β-Si3N4(0001) with 6.0 NH2 and 6.0 NH per nm², band of the rock of NH2 bonded to Hf (one mode per cell) at the reacting site before the step N-H* + N-Hf(NH2)3* → (N)2Hf(NH2)2* + NH3 (earlier: HfCl4 binds at N-H and loses Cl as HCl, then NH3 replaces the grafted group's Cl with NH2, releasing HCl (three times)), 1.5 nm² cell by PBEsol (remark: such values missed their lab check in r2SCAN+rVV10; less sure, as it couples to atoms that were held) => harmonic frequency 615 cm^-1
bixbyite In2O3 [Ia-3], Li on In's site, charge 0, C2 symmetry, local vibrational mode: the highest of 3, mainly a stretch of O-O by PBEsol at r²SCAN's lattice (remark: its lab check passed, but had no case like this) => harmonic wavenumber for a supercell of 80 lattice sites with single-k-point sampling 804 cm^-1
α-cristobalite SiO2(101) slab bearing 4.9 single silanols (≡Si-OH) per square nanometer of surface, band of the O-H stretch of OH bonded to Hf (the lower in wavenumber of 2 such; one mode per cell) at the reacting site before the step O-HfCl(OH)2* + H2O → O-Hf(OH)3* + HCl (earlier: HfCl4 binds at O-H and loses Cl as HCl, then H2O replaces the grafted group's Cl with OH, releasing HCl (twice)), cell area 1.6 nm² by r²SCAN+rVV10 (remark: such values missed their lab check in r2SCAN+rVV10) => harmonic frequency 3805 cm^-1, anharmonicity-corrected wavenumber (Morse model) 3620 cm^-1, harmonic wavenumber ν̃ of the deuterated analogue (D instead of H) 2769 cm^-1
hydroxylated monoclinic HfO2(001) slab carrying 7.6 bridging OH groups per square nanometer, band of the Hf-O stretch of O bonded to two Hf (mixed with the antisymmetric Hf-O stretch of O bonded to three Hf; skeletal bend at Hf bonded to Cl and four O; one mode per cell) at the reacting site after the step O-H* + (O)2HfCl2* → (O)3HfCl* + HCl (earlier: HfCl4 binds at O-H and loses Cl as HCl, then the grafted group loses Cl as HCl to another O-H; one surface proton had also moved), cell area 1.1 nm² by rev-vdW-DF2 (remark: such values missed their lab check in r2SCAN+rVV10; the product may have lower forms; less sure, as it couples to atoms that were held) => harmonic frequency 541 cm^-1
alpha-Al2O3, defect pair of La at the Al position and the O self-interstitial (La_{Al}–O_{i}), charge 0, C1 symmetry, local vibrational mode: the highest of 2, mainly a stretch of O-O by HSE06 at r²SCAN's lattice (remark: its lab check passed, but had no case like this) => harmonic vibrational frequency 1154 cm^-1
O/Ru(0001) at θ = 1/4 ML, hcp hollow sites, (2×2), band of the C-H stretch of CH2 bonded to C and two Ru (the lower in wavenumber of 2 such; one mode per cell) at the reacting site after the step ZnEt2 → ZnEt* + Et*, cell area 1.0 nm² by rev-vdW-DF2 (remark: such values missed their lab check in r2SCAN+rVV10; the product may have lower forms) => harmonic frequency 2692 cm^-1
clean Mo(110), band of the antisymmetric C-H stretch of CH3 bonded to Al (2 modes per cell) at the reacting site after the step AlMe3 → AlMe2* + Me*, cell area 1.1 nm² by PBEsol (remark: such values missed their lab check in r2SCAN+rVV10; the product may have lower forms) => intensity-weighted average harmonic wavenumber 3041 cm^-1
diamond-cubic Ge, defect pair of Bi at a substitutional site and C at a substitutional site (Bi_{Ge}–C_{Ge}), at the measured lattice, charge 0, C3v symmetry, local vibrational mode: the highest of 2, 2-fold degenerate by RPBE (remark: the cell may be too small) => harmonic wavenumber for a supercell of 64 lattice sites with single-k-point sampling 522 cm^-1